| Formula | Case | Theory | Result |
|---|---|---|---|
| polar orthorhombic (Pca21) ZrO2 with uncompensated vacancies on 3.12% of the O sites | clamped to the polar phase's (001) plane at 0% biaxial strain, in its own lowest orientation, Zr32O62 cell | r²SCAN+rVV10 | mean Bader charge on Zr atoms 2.61 e; mean Bader charge on O atoms -1.35 e |
| tetragonal (P42/nmc) ZrO2 with N on 1.56% of the anion sites and Cl on 1.56% of the anion sites | stress-free, Zr32O62NCl cell | r²SCAN+rVV10 | mean Bader charge on Zr atoms 2.68 e; mean Bader charge on O atoms -1.35 e; mean Bader charge on N atoms -1.69 e; mean Bader charge on Cl atoms -0.70 e |
| Hf0.5Zr0.5O2 in the tetragonal P42/nmc phase with 12.5% cerium substitution on the cation sublattice | ε_xx = ε_yy = 0% referred to the polar phase's (001) plane, this phase's own lowest-energy orientation, one SQS realization, Hf14Zr14Ce4O64 | r²SCAN+rVV10 | mean Bader charge on Zr atoms 2.69 e |
| polar orthorhombic (Pca21) ZrO2 | clamped to the polar phase's (011) plane at +3% biaxial strain, in its own lowest orientation | r²SCAN+rVV10 | mean Bader charge on Zr atoms 2.69 e; mean Bader charge on O atoms -1.34 e |